DFT results

formula	symmetry	case	functional	remark	Fermi contact term of the ¹¹⁹Sn hyperfine interaction [MHz]	anisotropic part (A∥ − a)/2 of the ¹¹⁹Sn hyperfine interaction [MHz]
rutile SnO2	P42/mnm	Cr on Sn's site, charge 0, spin 1, about D2h symmetry, nucleus: Sn with 6 O at 2.06 to 2.08 Å, 3.69 Å from the atom with the most spin, mean of 4 alike	r2SCAN on HSE06 geometries	the isotropic part lacks core polarization	-36.2	-1.28